First-principles data

Al3FeLa3Si2 (space group P-62m, hexagonal), (10-10) face, t_film = 6.1 Å; PBEsol; workfunction: 3.2 eV
CaSb (space group P6_3/mmc, hexagonal), (10-10) face, t_film = 8.2 Å; r2SCAN; workfunction: 3.0 eV